Calculations on Tm2AgIn [P4/mmm] with PBEsol, quasi-harmonic to first order yield a PBEsol mean coefficient of linear thermal expansion (CLTE) between 300 and 1000 K of 13.4 ppm/°C, a PBEsol coefficient of linear thermal expansion (CLTE) at 300 K, averaged over the three axes of 13.2 ppm/°C, a Grüneisen γ (PBEsol, 300 K) of 1.63 and an isochoric thermal pressure coefficient at 300 K calculated with the PBEsol functional of 2.92 MPa/K.
With PBEsol, quasi-harmonic to first order, we obtain for AgHf₄N₃ [R3̄m, no. 166] a PBEsol mean coefficient of linear thermal expansion (CLTE) between 300 and 1000 K of 8.0 ppm/°C, a PBEsol coefficient of linear thermal expansion (CLTE) at 300 K, averaged over the three axes of 7.2 ppm/°C and a Grüneisen γ (PBEsol, 300 K) of 1.67.
With PBEsol, quasi-harmonic to first order, we obtain for La3TiSb5 [P63/mcm] a PBEsol mean coefficient of linear thermal expansion (CLTE) between 300 and 1000 K of 13.4 ppm/°C, a PBEsol coefficient of linear thermal expansion (CLTE) at 300 K, averaged over the three axes of 13.1 ppm/°C, a Grüneisen γ (PBEsol, 300 K) of 1.73 and an isochoric thermal pressure coefficient at 300 K calculated with the PBEsol functional of 2.63 MPa/K.
Calculations on B₂C₂Tm [P4/mbm, no. 127] with PBEsol, quasi-harmonic to first order yield a PBEsol mean coefficient of linear thermal expansion (CLTE) between 300 and 1000 K of 7.9 ppm/°C, a PBEsol coefficient of linear thermal expansion (CLTE) at 300 K, averaged over the three axes of 6.4 ppm/°C, a Grüneisen γ (PBEsol, 300 K) of 1.27 and an isochoric thermal pressure coefficient at 300 K calculated with the PBEsol functional of 3.13 MPa/K.
With PBEsol, quasi-harmonic to first order, we obtain for AsRh [Pnma, no. 62] a PBEsol mean coefficient of linear thermal expansion (CLTE) between 300 and 1000 K of 10.8 ppm/°C, a PBEsol coefficient of linear thermal expansion (CLTE) at 300 K, averaged over the three axes of 10.3 ppm/°C and a Grüneisen γ (PBEsol, 300 K) of 2.11.
With PBEsol, quasi-harmonic to first order, we obtain for CNTh₂ [I4₁/amd, no. 141] a PBEsol mean coefficient of linear thermal expansion (CLTE) between 300 and 1000 K of 6.1 ppm/°C, a PBEsol coefficient of linear thermal expansion (CLTE) at 300 K, averaged over the three axes of 5.8 ppm/°C, a Grüneisen γ (PBEsol, 300 K) of 1.31 and an isochoric thermal pressure coefficient at 300 K calculated with the PBEsol functional of 2.80 MPa/K.
Calculations on AcPt [Pnma, no. 62] with PBEsol, quasi-harmonic to first order yield a PBEsol mean coefficient of linear thermal expansion (CLTE) between 300 and 1000 K of 11.4 ppm/°C, a PBEsol coefficient of linear thermal expansion (CLTE) at 300 K, averaged over the three axes of 11.2 ppm/°C and a Grüneisen γ (PBEsol, 300 K) of 1.83.
With PBEsol, quasi-harmonic to first order, we obtain for P₂Rh₂Tm [P3̄m1, no. 164] a PBEsol mean coefficient of linear thermal expansion (CLTE) between 300 and 1000 K of 8.6 ppm/°C, a PBEsol coefficient of linear thermal expansion (CLTE) at 300 K, averaged over the three axes of 7.9 ppm/°C, a Grüneisen γ (PBEsol, 300 K) of 1.60 and an isochoric thermal pressure coefficient at 300 K calculated with the PBEsol functional of 3.69 MPa/K.
Calculations on AsO₄Sm [I4₁/a, no. 88] with PBEsol, quasi-harmonic to first order yield a PBEsol mean coefficient of linear thermal expansion (CLTE) between 300 and 1000 K of 8.2 ppm/°C, a PBEsol coefficient of linear thermal expansion (CLTE) at 300 K, averaged over the three axes of 7.0 ppm/°C and a Grüneisen γ (PBEsol, 300 K) of 1.22.
As measured, B2Nb (P6/mmm) has a linear thermal expansion coefficient of 8 10⁻⁶/K (300 to 1300 K). Calculations on AlB2-type B₂Nb with PBEsol, quasi-harmonic to first order yield a PBEsol mean coefficient of linear thermal expansion (CLTE) between 300 and 1000 K of 7.4 ppm/°C, a PBEsol coefficient of linear thermal expansion (CLTE) at 300 K, averaged over the three axes of 5.7 ppm/°C and a Grüneisen γ (PBEsol, 300 K) of 1.68.
With PBEsol, quasi-harmonic to first order, we obtain for Sn₃ZnZr₅ [P6₃/mcm, no. 193] a PBEsol mean coefficient of linear thermal expansion (CLTE) between 300 and 1000 K of 9.5 ppm/°C, a PBEsol coefficient of linear thermal expansion (CLTE) at 300 K, averaged over the three axes of 9.0 ppm/°C, a Grüneisen γ (PBEsol, 300 K) of 1.63 and an isochoric thermal pressure coefficient at 300 K calculated with the PBEsol functional of 3.16 MPa/K.
Calculations on La₃Po₄ [Cmmm, no. 65] with PBEsol, quasi-harmonic to first order yield a PBEsol mean coefficient of linear thermal expansion (CLTE) between 300 and 1000 K of 12.0 ppm/°C, a PBEsol coefficient of linear thermal expansion (CLTE) at 300 K, averaged over the three axes of 11.7 ppm/°C, a Grüneisen γ (PBEsol, 300 K) of 1.16 and an isochoric thermal pressure coefficient at 300 K calculated with the PBEsol functional of 1.23 MPa/K.
With PBEsol, quasi-harmonic to first order, we obtain for BaNaOs₄P₄ [Cmmm, no. 65] a PBEsol mean coefficient of linear thermal expansion (CLTE) between 300 and 1000 K of 14.0 ppm/°C, a PBEsol coefficient of linear thermal expansion (CLTE) at 300 K, averaged over the three axes of 13.4 ppm/°C and a Grüneisen γ (PBEsol, 300 K) of 1.31.
Calculations on Ag₂Si₂Tb [I4/mmm, no. 139] with PBEsol, quasi-harmonic to first order yield a PBEsol mean coefficient of linear thermal expansion (CLTE) between 300 and 1000 K of 13.4 ppm/°C, a PBEsol coefficient of linear thermal expansion (CLTE) at 300 K, averaged over the three axes of 12.7 ppm/°C, a Grüneisen γ (PBEsol, 300 K) of 1.99 and an isochoric thermal pressure coefficient at 300 K calculated with the PBEsol functional of 4.26 MPa/K.
With PBEsol, quasi-harmonic to first order, we obtain for PPdPr [P6₃/mmc, no. 194] a PBEsol mean coefficient of linear thermal expansion (CLTE) between 300 and 1000 K of 10.2 ppm/°C, a PBEsol coefficient of linear thermal expansion (CLTE) at 300 K, averaged over the three axes of 9.7 ppm/°C, a Grüneisen γ (PBEsol, 300 K) of 1.68 and an isochoric thermal pressure coefficient at 300 K calculated with the PBEsol functional of 3.30 MPa/K.
With PBEsol, quasi-harmonic to first order, we obtain for SrPmAlO4 [I4mm] a PBEsol mean coefficient of linear thermal expansion (CLTE) between 300 and 1000 K of 13.3 ppm/°C, a PBEsol coefficient of linear thermal expansion (CLTE) at 300 K, averaged over the three axes of 11.8 ppm/°C and a Grüneisen γ (PBEsol, 300 K) of 2.09.
Calculations on NbP₂ [C2/m, no. 12] with PBEsol, quasi-harmonic to first order yield a PBEsol mean coefficient of linear thermal expansion (CLTE) between 300 and 1000 K of 5.9 ppm/°C, a PBEsol coefficient of linear thermal expansion (CLTE) at 300 K, averaged over the three axes of 5.2 ppm/°C, a Grüneisen γ (PBEsol, 300 K) of 1.12 and an isochoric thermal pressure coefficient at 300 K calculated with the PBEsol functional of 2.54 MPa/K.
With PBEsol, quasi-harmonic to first order, we obtain for AlNiTb [P6̄2m, no. 189] a PBEsol mean coefficient of linear thermal expansion (CLTE) between 300 and 1000 K of 13.1 ppm/°C, a PBEsol coefficient of linear thermal expansion (CLTE) at 300 K, averaged over the three axes of 12.3 ppm/°C, a Grüneisen γ (PBEsol, 300 K) of 1.61 and an isochoric thermal pressure coefficient at 300 K calculated with the PBEsol functional of 3.62 MPa/K.
Calculations on PSb₃Zr₅ [P6₃/mcm, no. 193] with PBEsol, quasi-harmonic to first order yield a PBEsol mean coefficient of linear thermal expansion (CLTE) between 300 and 1000 K of 10.7 ppm/°C, a PBEsol coefficient of linear thermal expansion (CLTE) at 300 K, averaged over the three axes of 10.2 ppm/°C, a Grüneisen γ (PBEsol, 300 K) of 1.83 and an isochoric thermal pressure coefficient at 300 K calculated with the PBEsol functional of 3.56 MPa/K.
With PBEsol, quasi-harmonic to first order, we obtain for B₆Eu₃Rh₈ [Fmmm, no. 69] a PBEsol mean coefficient of linear thermal expansion (CLTE) between 300 and 1000 K of 8.9 ppm/°C, a PBEsol coefficient of linear thermal expansion (CLTE) at 300 K, averaged over the three axes of 7.8 ppm/°C, a Grüneisen γ (PBEsol, 300 K) of 1.64 and an isochoric thermal pressure coefficient at 300 K calculated with the PBEsol functional of 4.34 MPa/K.
With PBEsol, quasi-harmonic to first order, we obtain for La₄Pb₃ [I4̄3d, no. 220] a PBEsol mean coefficient of linear thermal expansion (CLTE) between 300 and 1000 K of 10.6 ppm/°C, a PBEsol coefficient of linear thermal expansion (CLTE) at 300 K, averaged over the three axes of 10.7 ppm/°C, a Grüneisen γ (PBEsol, 300 K) of 1.24 and an isochoric thermal pressure coefficient at 300 K calculated with the PBEsol functional of 1.55 MPa/K.
Calculations on Pr3Mg2Au3Pb [Amm2] with PBEsol, quasi-harmonic to first order yield a PBEsol mean coefficient of linear thermal expansion (CLTE) between 300 and 1000 K of 14.9 ppm/°C, a PBEsol coefficient of linear thermal expansion (CLTE) at 300 K, averaged over the three axes of 14.5 ppm/°C, a Grüneisen γ (PBEsol, 300 K) of 1.85 and an isochoric thermal pressure coefficient at 300 K calculated with the PBEsol functional of 3.11 MPa/K.
With PBEsol, quasi-harmonic to first order, we obtain for cubic CuIr₂S₄ a PBEsol mean coefficient of linear thermal expansion (CLTE) between 300 and 1000 K of 8.0 ppm/°C, a PBEsol coefficient of linear thermal expansion (CLTE) at 300 K, averaged over the three axes of 7.0 ppm/°C, a Grüneisen γ (PBEsol, 300 K) of 1.20 and an isochoric thermal pressure coefficient at 300 K calculated with the PBEsol functional of 2.66 MPa/K.
Calculations on Al₂Hf₃ [P4₂/mnm, no. 136] with PBEsol, quasi-harmonic to first order yield a PBEsol mean coefficient of linear thermal expansion (CLTE) between 300 and 1000 K of 9.3 ppm/°C, a PBEsol coefficient of linear thermal expansion (CLTE) at 300 K, averaged over the three axes of 8.8 ppm/°C, a Grüneisen γ (PBEsol, 300 K) of 1.54 and an isochoric thermal pressure coefficient at 300 K calculated with the PBEsol functional of 3.16 MPa/K.